Calculated properties

PaScPb2S6 in R3 was studied in r2SCAN+rVV10, where its mean Bader basin volume (Pb) equals 25.5 Å³, its mean Bader basin volume (Sc) equals 10.2 Å³, its mean Bader basin volume (Pa) equals 18.6 Å³ and its mean Bader basin volume (S) equals 28.9 Å³.
Ir5WSc2B2 in P4/mbm was studied in r2SCAN, where its mean Bader basin volume (Sc) equals 9.4 Å³, its mean Bader basin volume (W) equals 13.6 Å³, its mean Bader basin volume (Ir) equals 18.3 Å³ and its mean Bader basin volume (B) equals 7.2 Å³.
Ta4GeB3 in P63/mmc was studied in r2SCAN, where its mean Bader basin volume (Ta) equals 12.9 Å³, its mean Bader basin volume (Ge) equals 19.4 Å³ and its mean Bader basin volume (B) equals 12.0 Å³.
AgGa in Pnma was studied in r2SCAN, where its mean Bader basin volume (Ag) equals 18.7 Å³ and its mean Bader basin volume (Ga) equals 16.2 Å³.